Simulation summary

Formula  System  Functional  d(Si–Ge) at the TS (bond formed) [Å]  R(Si-Si) in the transition-state geometry, new bond [Å]  TS bond length of the Si–Si bond that is cleaved [Å]  Lower bound on the imaginary vibrational wavenumber of the transition state [1/cm]
otherwise hydrogen-terminated Si(001) 2x1 surface  reaction Si3H8(g) → Si2H5* + SiH3* (dissociative adsorption; Si2H5 goes to the Ge atom and SiH3 to the Si atom) at the two atoms of one dimer (bare Si and bare Ge), 2.36 nm² simulation cell  r²SCAN+rVV10  3.32  2.87  2.44  116